Simulation summary

| compound | space group | method | remark | density of states within about 0.2 eV of the Fermi level [states/eV per atom] | spin polarisation near the Fermi level [%] |
|---|---|---|---|---|---|
| CuCo | R-3m, #166 | HSE | doubtful: the cells may be in different spin or electronic states, so their differences needn't come from the stated change | 0.338 | -35.13 |